Computed values

According to DFT-PBEsol, Cd4MgS3TeSe (Cm, No. 8) has a formation energy referenced to the Cm phases of Cd4MgS3Te2 and Cd4MgS3Se2 of 6.523 meV atom⁻¹.